[r2SCAN] BaNiPtIn2 (P4/nmm): Ba 5p PDOS per atom integrated over occupied states = 5.9, centre of gravity of the occupied Ba 5p states with respect to the Fermi energy = -13.43 eV, Ni 3d PDOS per atom integrated over occupied states = 9.0, centre of gravity of the occupied Ni 3d states with respect to the Fermi energy = -1.35 eV, Pt 5d PDOS per atom integrated over occupied states = 9.2, centre of gravity of the occupied Pt 5d states with respect to the Fermi energy = -3.00 eV
[r2SCAN] BiPd7Te2 (I4/mmm): C11 = 159 GPa, C12 = 86.4 GPa, C13 = 118 GPa, C33 = 143 GPa, C44 = 34.1 GPa, C66 = 5.7 GPa
[r2SCAN] HfPt9Al2 (P4/mmm): average Bader volume of Hf = 11.1 Å3, average Bader volume of Pt = 17.8 Å3, average Bader volume of Al = 5.4 Å3
[r2SCAN] CrV (Pm-3m): atomic volume = 12.8 A^3/atom
[r2SCAN+U] HfFeBi2O6 (P2_1/c): average Bader volume of Bi = 17.1 Å3, average Bader volume of Fe = 9.8 Å3, average Bader volume of Hf = 9.8 Å3, average Bader volume of O = 13.0 Å3
[r2SCAN] Rh6Ti5Sc (Cmmm): electronic density of states at the Fermi level N(E_F) = 0.65 per eV per atom
[r2SCAN] ZnAu3Mg2Y3 (Amm2): electronic density of states at the Fermi level N(E_F) = 0.68 per eV per atom
[r2SCAN+rVV10] copper germanium telluride (Fdd2): Cu 3d partial density of states at the Fermi level per eV per Cu atom = 0.040, Ge 4s partial density of states at the Fermi level per eV per Ge atom = 0.046, Ge 4p partial density of states at the Fermi level per eV per Ge atom = 0.017, Te 5s partial density of states at the Fermi level per eV per Te atom = 0.004, Te 5p partial density of states at the Fermi level per eV per Te atom = 0.087